Simulation summary

DLPNO-CCSD(T)/CBS//B3LYP-D4 plus ωB97M-V/SMD solvation gives the aqueous oxidation of the Si-Si bond of SiF3-SiH2CH3 (a cluster model of carbon-doped silicon) by HO2⁻ (3 further explicit waters, etchant at 1 mol/L, multistep oxidation) (remark: this method missed its lab check; another path, with a much lower barrier, may be taken instead) a Gibbs energy barrier at 25 °C (largest rise from the reactants or any minimum reached first) of 22.3 kJ/mol and a log10 of the Eyring rate per bond in s⁻¹ (25 °C, 1 mol/L of etchant) of 8.9.
r2SCAN-D4/SMD//B3LYP-D4 gives HF-induced splitting of WO2(OH)-OWO2OH (WO3 model cluster) at its W–O bond under aqueous conditions (4 further explicit waters, etchant at 1 mol/L, a path on which the metal first binds the new group) (remark: this method missed its lab check; the metal has fewer neighbors than in many solids, so may react far more easily than its film; the metal may hold too few waters; ωB97M-V's barriers on metals are below measured ones; forms with a further bridge, which can be much lower, were left out) a Gibbs energy barrier at 25 °C (largest rise from the reactants or any minimum reached first) of 53.3 kJ/mol and a log10 of the Eyring rate per bond in s⁻¹ (25 °C, 1 mol/L of etchant) of 3.5.